DFT results

| formula | symmetry | theory | single-crystal elastic constant C13 [GPa] | single-crystal elastic constant C33 [GPa] | single-crystal elastic constant C44 [GPa] | polycrystalline Poisson's ratio ν (Hill average) | polycrystalline longitudinal elastic wave velocity v_l [km/s] | shear sound speed (polycrystalline) [km/s] |
|---|---|---|---|---|---|---|---|---|
| YLuO3 | P3m1, trigonal | PBE | 95.64 | 180.4 | 80.27 | 0.373 | 5.054 | 2.271 |